Computed values

formula; symmetry; system; method; remark; result
Bi2MgTe4; R-3m; -; r2SCAN + SOC; The undoped crystal's own electrons and holes change the coefficient by 10 μV/K or more up to 10¹⁹ per cm³ at 600 K and up to 10²⁰ at 900 K, and the second set's often at heavier doping and lower temperature too. Those values, of which some even have their sign reversed, hang on the gap, and on giving electrons and holes the same relaxation time. r2SCAN usually makes a gap too narrow. HSE06 gives these bands a gap of 0.32 eV; "S (undoped, τ ∝ 1/DOS, 300 K) -257 μV/K; S (undoped, τ ∝ 1/DOS, 600 K) -151 μV/K; S (undoped, τ ∝ 1/DOS, 900 K) -113 μV/K"
MgS2O6F2; No. 147; -; r2SCAN+rVV10; -; "mean phonon frequency ⟨ω⟩ for Mg atoms 319 1/cm; mean phonon frequency ⟨ω⟩ for S atoms 701 1/cm; mean phonon frequency ⟨ω⟩ for O atoms 534 1/cm; mean phonon frequency ⟨ω⟩ for F atoms 364 1/cm"
Hf2N2S; P-3m1; holes; HSE06 + SOC; -; "absolute Seebeck coefficient S(T = 300 K) at doping level N = 1e+18 cm⁻³ 389 μV/K; absolute Seebeck coefficient S(T = 300 K) at doping level N = 1e+19 cm⁻³ 201 μV/K; absolute Seebeck coefficient S(T = 300 K) at doping level N = 1e+20 cm⁻³ 67 μV/K"
chalcopyrite-type CuPN2; -; -; r²SCAN; signs depend on the cell's orientation; "ionic Pockels tensor component r41^ion -0.79 pm/V; ionic Pockels tensor component r63^ion -0.56 pm/V"